Simulation summary

MACE-MPA-0 (machine-learned potential) run on Sc4Ru3Ga [R-3m, #166], neutral scandium monovacancy (VSc) (next to 1 Ga, 7 Ru and 6 Sc), 32-atom cell, from the pure elements finished: formation energy = 2.23 eV
PET-OMat-S (machine-learned potential) run on In3NPSb [Cm, #8], neutral antimony-on-phosphorus antisite (SbP) (site 2 of 2), 36-atom cell, from the pure elements finished: formation energy = 0.87 eV
r²SCAN+rVV10 run on Sb4SeTe5, neutral tellurium monovacancy (VTe) (site 2 of 3) in a sheet, 20-atom cell, from the pure elements (remark: doubtful: it includes the strain energy of another functional's geometry) finished: formation energy = 1.39 eV
r²SCAN+rVV10 run on Fe2Pt3Ni3 [Pmmm, #47], neutral nickel monovacancy (VNi) (site 3 of 3), 32-atom cell, from the pure elements (remark: doubtful: it includes the strain energy of another functional's geometry) finished: formation energy = 1.53 eV
SevenNet-l3i5 (machine-learned potential) run on GeSi4C2 [Cm, #8], neutral germanium self-interstitial (Ge(i)), 42-atom cell, from the pure elements finished: formation energy = 0.98 eV
HSE06 run on In2Ga3AsSb4 [Imm2], neutral In-on-Sb antisite (site 3 of 4), 30-atom cell, from the pure elements (remark: doubtful: it includes the strain energy of another functional's geometry) finished: formation energy = 1.87 eV
PBEsol run on RbC2N2I3 [Pmmn, #59], neutral nitrogen monovacancy (VN), 32-atom cell, from the pure elements finished: formation energy = 4.10 eV
PBEsol run on cupric oxide [P4_2/mmc, #131], neutral copper monovacancy (VCu), under +1.5% of biaxial strain in the (001) plane, 32-atom cell, Cu-rich (remark: doubtful) finished: formation energy = 1.45 eV